Crystal; Space group; Method; Remark; Magnetic moment [μ_B/atom]
Te₂Se; P6₃mc; r²SCAN+rVV10; -; 0.0
GaLiO₂; Pna2₁; r2SCAN meta-GGA; -; 0.0
ZnSrO₂; Pnma; r²SCANh; -; 0.0
La₃Ge; P4₂/n; DFT (PBEsol); -; 0.0
K2Pb2Se3; C2/c; r²SCAN+rVV10; -; 0.0
AlI₃O₉; P6₃; r2SCAN meta-GGA; -; 0.0
rhombohedral Al₄C₃; R3̄m; r²SCANh; -; 0.0
NiTi₂B₂; P4/mbm; r2SCAN meta-GGA; -; 0.0
Cd₂SiTe₄; I4̄2m; r²SCAN+rVV10; -; 0.0
Dy4Mg3Co2; P2/m; r2SCAN meta-GGA; 4f moments left out; 0.0
NiAu7; Fm-3m; r2SCAN meta-GGA; -; 0.0
Sr4RuNbO8; Cmmm; r2SCAN meta-GGA; -; 0.0
GdCaO₂; I4₁/amd; r2SCAN meta-GGA; -; 0.0
chalcopyrite-type LiPN₂; -; r²SCANh; -; 0.0
Ti6PtIn; Pm-3; r2SCAN meta-GGA; the magnetic order is undecided; 0.0
NiBa₃O₄; R3̄c; HSE06 hybrid DFT; the magnetic order is undecided; 0.0